DFT results

Formula  Case  Method  Remark  log10(θ) at adsorption-desorption equilibrium for the intact molecule, 250 °C, reactions ignored
H-covered Ru(0001) (1 ML, fcc sites)  tricarbonyl(2,3-dimethylbutadiene)ruthenium adsorbed, at a gas pressure of 10 Pa, in a 1.01 nm² simulation cell  transition-state theory on optB88-vdW//r²SCAN+rVV10  not checked against measurements; another reaction may be faster  -7.2